PET-OMAD run on Cu3NbTe3S (R3m, no. 160), temperature: 300 finished: MLIP-BTE lattice thermal conductivity κL in the best-conducting direction at 300 K = 4.82 W/(m K), lattice contribution to the thermal conductivity at 300 K, minimized over direction (Boltzmann equation, ML interatomic potential) = 4.45 W/(m K), ratio of largest to smallest principal lattice thermal conductivity at 300 K from the phonon Boltzmann equation with a machine-learnt potential = 1.08, average isotopically pure lattice thermal conductivity at 300 K (BTE, machine-learning potential) = 4.67 W/(m K), mean relative phonon linewidth at 300 K (BTE, machine-learning potential) = 1.4 %, thermal-conductivity-weighted median phonon mean free path at 300 K from the BTE with a machine-learning interatomic potential = 60.1 nm
PET-OMAD run on Cu3NbSe3S (R3m, no. 160), temperature: 300 finished: MLIP-BTE lattice thermal conductivity κL in the best-conducting direction at 300 K = 5.63 W/(m K), lattice contribution to the thermal conductivity at 300 K, minimized over direction (Boltzmann equation, ML interatomic potential) = 5.19 W/(m K), ratio of largest to smallest principal lattice thermal conductivity at 300 K from the phonon Boltzmann equation with a machine-learnt potential = 1.08, average isotopically pure lattice thermal conductivity at 300 K (BTE, machine-learning potential) = 5.44 W/(m K), mean relative phonon linewidth at 300 K (BTE, machine-learning potential) = 1.9 %, thermal-conductivity-weighted median phonon mean free path at 300 K from the BTE with a machine-learning interatomic potential = 66.4 nm
PET-OMat run on TiFeOsSi (P4/nmm, no. 129), temperature: 300 finished: MLIP-BTE lattice thermal conductivity κL in the best-conducting direction at 300 K = 18.98 W/(m K), lattice contribution to the thermal conductivity at 300 K, minimized over direction (Boltzmann equation, ML interatomic potential) = 14.21 W/(m K), ratio of largest to smallest principal lattice thermal conductivity at 300 K from the phonon Boltzmann equation with a machine-learnt potential = 1.34, average isotopically pure lattice thermal conductivity at 300 K (BTE, machine-learning potential) = 18.09 W/(m K), mean relative phonon linewidth at 300 K (BTE, machine-learning potential) = 0.5 %, thermal-conductivity-weighted median phonon mean free path at 300 K from the BTE with a machine-learning interatomic potential = 24.1 nm